rev-vdW-DF2 gives CH3OH adsorbed on the Ir(211) surface precovered with 12.8 × 10^14 F atoms/cm² (1.09 nm² surface supercell) a smallest bond length between O of the adsorbate and Ir of the surface of 2.06 Å, a max. C-H bond length (adsorbate) of 1.10 Å, a d_C–O of the adsorbed species of 1.48 Å and a d_O–H of the adsorbed species of 1.01 Å.